{"formula": "LuSBr", "sg": "Pmmn", "case": "at 300 K", "xc": "r2SCAN+rVV10", "frequency below which heat is carried in 100 nm grains (50%) [cm-1]": 57, "frequency below which heat is carried in 100 nm grains (90%) [cm-1]": 176}
{"formula": "ScHf5N6", "sg": "C2/m", "xc": "r2SCAN", "rms displacement at 298 K (Sc, a) [Å]": 0.057, "rms displacement at 298 K (Sc, b) [Å]": 0.057, "rms displacement at 298 K (Sc, c) [Å]": 0.056, "rms displacement at 298 K (Hf, a) [Å]": 0.053, "rms displacement at 298 K (Hf, b) [Å]": 0.052, "rms displacement at 298 K (Hf, c) [Å]": 0.052}